First-principles data

crystal & case & functional & remark & result \\
\hline
gaseous ZrFCl2 & name: dichlorofluorozirconium & ωB97M-V//ωB97X-D3(BJ) & a ground state's spin is unsure & proportion of Zr 4d character in the extra electron's orbital in the optimised anion structure 58 %; proportion of Zr 5s character in the extra electron's orbital in the optimised anion structure 38 %; r_rms (added-electron orbital, anion at its optimized geometry) 1.9 Å \\
gaseous ZrH2Cl2 & name: dichlorodihydridozirconium & ωB97M-V//ωB97X-D3(BJ) & - & proportion of Zr 4d character in the extra electron's orbital in the optimised anion structure 88 %; proportion of Cl 3p character in the extra electron's orbital in the optimised anion structure 4 %; fraction of the relaxed anion's excess-electron orbital outside the occupied free-atom shells 5 %; r_rms (added-electron orbital, anion at its optimized geometry) 1.5 Å \\
gaseous ZrClBr3 & name: tribromochlorozirconium & ωB97M-V//ωB97X-D3(BJ) & - & proportion of Zr 4d character in the extra electron's orbital in the optimised anion structure 71 %; proportion of Br 4p character in the extra electron's orbital in the optimised anion structure 13 %; proportion of Zr 5s character in the extra electron's orbital in the optimised anion structure 4 %; fraction of the relaxed anion's excess-electron orbital outside the occupied free-atom shells 8 %; r_rms (added-electron orbital, anion at its optimized geometry) 1.7 Å \\
gaseous ZrMeF2 & name: difluoro(methyl)zirconium & ωB97M-V//ωB97X-D3(BJ) & - & proportion of Zr 4d character in the extra electron's orbital in the optimised anion structure 51 %; proportion of Zr 5s character in the extra electron's orbital in the optimised anion structure 44 %; fraction of the relaxed anion's excess-electron orbital outside the occupied free-atom shells 4 %; r_rms (added-electron orbital, anion at its optimized geometry) 2.2 Å \\
gaseous ZrCl2(NMe2) & name: dichloro(dimethylamido)zirconium & ωB97M-V//ωB97X-D3(BJ) & - & proportion of Zr 4d character in the extra electron's orbital in the optimised anion structure 60 %; proportion of Zr 5s character in the extra electron's orbital in the optimised anion structure 36 %; fraction of the relaxed anion's excess-electron orbital outside the occupied free-atom shells 4 %; r_rms (added-electron orbital, anion at its optimized geometry) 2.1 Å \\
gaseous ZrF4(NH3) & name: amminetetrafluorozirconium & ωB97M-V//ωB97X-D3(BJ) & the ion is at best metastable & proportion of Zr 4d character in the extra electron's orbital in the optimised anion structure 50 %; proportion of Zr 5s character in the extra electron's orbital in the optimised anion structure 24 %; proportion of F 2p character in the extra electron's orbital in the optimised anion structure 5 %; fraction of the relaxed anion's excess-electron orbital outside the occupied free-atom shells 15 %; r_rms (added-electron orbital, anion at its optimized geometry) 2.4 Å \\
gaseous ZrF4(OMe2) & name: (dimethyl ether)tetrafluorozirconium & ωB97M-V//ωB97X-D3(BJ) & the ion is at best metastable & proportion of Zr 4d character in the extra electron's orbital in the optimised anion structure 62 %; proportion of Zr 5s character in the extra electron's orbital in the optimised anion structure 25 %; proportion of F 2p character in the extra electron's orbital in the optimised anion structure 6 %; fraction of the relaxed anion's excess-electron orbital outside the occupied free-atom shells 5 %; r_rms (added-electron orbital, anion at its optimized geometry) 1.8 Å \\
gaseous Zr(vinyl)4 & name: tetravinylzirconium & ωB97M-V//ωB97X-D3(BJ) & - & proportion of Zr 4d character in the extra electron's orbital in the optimised anion structure 65 %; proportion of C 2p character in the extra electron's orbital in the optimised anion structure 32 %; r_rms (added-electron orbital, anion at its optimized geometry) 2.3 Å \\
gaseous Zr(GeH3)Cl3 & name: trichloro(germyl)zirconium & ωB97M-V//ωB97X-D3(BJ) & - & proportion of Zr 4d character in the extra electron's orbital in the optimised anion structure 77 %; proportion of Cl 3p character in the extra electron's orbital in the optimised anion structure 10 %; fraction of the relaxed anion's excess-electron orbital outside the occupied free-atom shells 7 %; r_rms (added-electron orbital, anion at its optimized geometry) 1.6 Å \\
gaseous ZrCpH3 & name: (cyclopentadienyl)trihydridozirconium & ωB97M-V//ωB97X-D3(BJ) & - & proportion of Zr 4d character in the extra electron's orbital in the optimised anion structure 81 %; proportion of C 2p character in the extra electron's orbital in the optimised anion structure 15 %; r_rms (added-electron orbital, anion at its optimized geometry) 1.8 Å \\
gaseous ZrF3(OH) & name: trifluoro(hydroxo)zirconium & ωB97M-V//ωB97X-D3(BJ) & - & proportion of Zr 4d character in the extra electron's orbital in the optimised anion structure 57 %; proportion of Zr 5s character in the extra electron's orbital in the optimised anion structure 33 %; proportion of F 2p character in the extra electron's orbital in the optimised anion structure 4 %; fraction of the relaxed anion's excess-electron orbital outside the occupied free-atom shells 5 %; r_rms (added-electron orbital, anion at its optimized geometry) 1.9 Å \\
gaseous ZrCpMe3 & name: (cyclopentadienyl)trimethylzirconium & ωB97M-V//ωB97X-D3(BJ) & - & proportion of Zr 4d character in the extra electron's orbital in the optimised anion structure 76 %; proportion of C 2p character in the extra electron's orbital in the optimised anion structure 12 %; proportion of H 1s character in the extra electron's orbital in the optimised anion structure 5 %; proportion of Zr 5s character in the extra electron's orbital in the optimised anion structure 4 %; r_rms (added-electron orbital, anion at its optimized geometry) 1.8 Å \\
gaseous ZrCl3(NEtMe) & name: trichloro(ethylmethylamido)zirconium & ωB97M-V//ωB97X-D3(BJ) & - & proportion of Zr 4d character in the extra electron's orbital in the optimised anion structure 74 %; proportion of Cl 3p character in the extra electron's orbital in the optimised anion structure 10 %; proportion of Zr 5s character in the extra electron's orbital in the optimised anion structure 8 %; fraction of the relaxed anion's excess-electron orbital outside the occupied free-atom shells 6 %; r_rms (added-electron orbital, anion at its optimized geometry) 1.6 Å \\
gaseous ZrCl(NH2)2 & name: diamidochlorozirconium & ωB97M-V//ωB97X-D3(BJ) & - & proportion of Zr 4d character in the extra electron's orbital in the optimised anion structure 52 %; proportion of Zr 5s character in the extra electron's orbital in the optimised anion structure 41 %; fraction of the relaxed anion's excess-electron orbital outside the occupied free-atom shells 5 %; r_rms (added-electron orbital, anion at its optimized geometry) 2.3 Å \\
gaseous ZrCl2(OEt) & name: dichloro(ethoxo)zirconium & ωB97M-V//ωB97X-D3(BJ) & - & proportion of Zr 4d character in the extra electron's orbital in the optimised anion structure 59 %; proportion of Zr 5s character in the extra electron's orbital in the optimised anion structure 38 %; r_rms (added-electron orbital, anion at its optimized geometry) 2.0 Å \\
gaseous ZrCp2Cl & name: chlorobis(cyclopentadienyl)zirconium & ωB97M-V//ωB97X-D3(BJ) & a ground state's spin is unsure & proportion of Zr 4d character in the extra electron's orbital in the optimised anion structure 65 %; proportion of C 2p character in the extra electron's orbital in the optimised anion structure 23 %; proportion of Zr 5s character in the extra electron's orbital in the optimised anion structure 8 %; r_rms (added-electron orbital, anion at its optimized geometry) 2.0 Å \\